Calculations on Y$_3$Ga$_2$Sn$_2$ (C2/m, monoclinic) with DFT-r2SCAN yield a mean Sn–neighbor distance (9 nearest neighbors) of 3.152 angstrom.